Computed values

When tetragonal AuGaSe2 (#122) is calculated with r²SCAN+rVV10, the magnetization M is 0.00 μ_B/atom. We ran r2SCAN on trigonal Nd3P2Te (#164) (remark: 4f moments left out) and found that its magnetization M is 0.00 μ_B/atom. We ran r2SCAN on orthorhombic CaNiY (#63) and found that its magnetization M is 0.00 μ_B/atom. When orthorhombic FInO (#70) is calculated with r2SCAN, the magnetization M is 0.00 μ_B/atom.